{"compound": "Pt10As3Te17(001) slab", "space_group": "P-1", "method": "r2SCAN meta-GGA", "remark": "on the As3Te7 side of (001), S next to As, H to Te", "activation barrier E_a for dissociative adsorption of H2S(g) calculated with the r2SCAN functional [eV]": 0.18, "activation barrier E_a for H2S(ads) dissociation calculated with the r2SCAN functional [eV]": 0.33, "H2S dissociation TS energy (r2SCAN) [eV]": 0.18, "H2S dissociated-state energy with the fragments next to each other (r2SCAN meta-GGA) [eV]": -0.05}
{"compound": "Mn3Pd5CuPb(001) slab", "space_group": "C2/m", "method": "r2SCAN meta-GGA", "remark": "on (001), S next to Cu, H to Cu and Pd", "activation barrier E_a for dissociative adsorption of H2S(g) calculated with the r2SCAN functional [eV]": 0.26, "activation barrier E_a for H2S(ads) dissociation calculated with the r2SCAN functional [eV]": 0.43, "H2S dissociation TS energy (r2SCAN) [eV]": 0.26}
{"compound": "NiPb(001) slab", "space_group": "P4/nmm", "method": "r2SCAN meta-GGA", "remark": "on (001), next to Pb", "activation barrier E_a for dissociative adsorption of H2S(g) calculated with the r2SCAN functional [eV]": 1.25, "activation barrier E_a for H2S(ads) dissociation calculated with the r2SCAN functional [eV]": 1.37, "H2S dissociation TS energy (r2SCAN) [eV]": 1.25, "H2S dissociated-state energy with the fragments next to each other (r2SCAN meta-GGA) [eV]": 1.12}
{"compound": "Pd5Si2(111) slab", "space_group": "C2/c", "method": "r2SCAN meta-GGA", "remark": "on (111), with the saddle 0.76 eV below the gas", "activation barrier E_a for dissociative adsorption of H2S(g) calculated with the r2SCAN functional [eV]": 0.00}
{"compound": "MnPd5Hg2(001) slab", "space_group": "C2/m", "method": "r2SCAN meta-GGA", "remark": "on (001), next to Pd", "activation barrier E_a for dissociative adsorption of H2S(g) calculated with the r2SCAN functional [eV]": 0.01, "activation barrier E_a for H2S(ads) dissociation calculated with the r2SCAN functional [eV]": 0.40, "H2S dissociation TS energy (r2SCAN) [eV]": 0.01, "H2S dissociated-state energy with the fragments next to each other (r2SCAN meta-GGA) [eV]": -0.49}
{"compound": "LiNiGe(0001) slab", "space_group": "P63/mmc", "method": "the study of a molecule's splitting in DFT (r2SCAN, on a path from the gas that only a learned potential relaxed)", "remark": "on (0001)", "activation barrier E_a for dissociative adsorption of H2S(g) calculated with the r2SCAN functional [eV]": 0.00}
{"compound": "Pd2PTe3", "space_group": "P-3m1", "system": "(0001) surface", "method": "r2SCAN meta-GGA", "remark": "on (0001), S next to P, H to Te", "activation barrier E_a for dissociative adsorption of H2S(g) calculated with the r2SCAN functional [eV]": 0.09, "activation barrier E_a for H2S(ads) dissociation calculated with the r2SCAN functional [eV]": 0.22, "H2S dissociation TS energy (r2SCAN) [eV]": 0.09, "H2S dissociated-state energy with the fragments next to each other (r2SCAN meta-GGA) [eV]": -0.23}
{"compound": "NiIrSn3(100) slab", "space_group": "Pnma", "method": "r2SCAN meta-GGA", "remark": "on (100), S next to Sn, H to Ir", "activation barrier E_a for dissociative adsorption of H2S(g) calculated with the r2SCAN functional [eV]": 0.12, "activation barrier E_a for H2S(ads) dissociation calculated with the r2SCAN functional [eV]": 0.30, "H2S dissociation TS energy (r2SCAN) [eV]": 0.12, "H2S dissociated-state energy with the fragments next to each other (r2SCAN meta-GGA) [eV]": -0.86}